Calculated properties

DFT-HSE06 predicts that interstitial oxygen near the interface between amorphous HfO2 and the underlying amorphous InGaZnO4 (5.5 Å into the amorphous HfO2 from interface 2, bonded to 2 Hf + 1 O at charge +2, bonded to 3 Hf at charge -2) (remark: one site in one model; a metastable level; not converged with the cell's size; its depth differs with its charge; this method missed its lab check; includes rebonding) has a charge transition level above the a-InGaZnO4 VBM for -1 → -2, at the fixed geometry of the initial charge state of 3.52 eV, a Franck-Condon shift in the final state of the -1 → -2 charge transition of 1.64 eV, a charge transition level above the a-InGaZnO4 VBM for -2 → -1, at the fixed geometry of the initial charge state of 0.49 eV, a Franck-Condon shift in the final state of the -2 → -1 charge transition of 1.39 eV and a ΔQ (-1/-2) of 19.8 amu^½ Å.